Calculated properties

Al on Zr's site near the interface of amorphous ZrO2 on amorphous Al2O3, 0.7 Å into the amorphous ZrO2 from interface 1, at a site bonded to 7 O; HSE06 (remark: one site in one model; a metastable level; includes a wider rearrangement of the stack; involves a charge at which the stack's own anions bond to each other; not converged with the cell's size; this method missed its lab check); E_t − E_v (+1/0), a-ZrO₂ 2.16 eV; E_C − E_t (+1/0, a-ZrO₂) 2.91 eV; E_t − E_v (+1/0), a-Al₂O₃ 2.20 eV; E_C − E_t (+1/0, a-Al₂O₃) 3.23 eV
O-vacancy defect near the interface of an amorphous ZrO₂ film on amorphous SiO₂, 3-coordinated site (all Zr) in amorphous ZrO₂, 4.0 Å away from interface 2; TASK (remark: one site in one model; a nearby site is lower; a lower state of another sort isn't counted; a lower structure may be missing; the same calculation in HSE06 missed its lab check); E_t − E_v (+2/+1), a-ZrO₂ 2.51 eV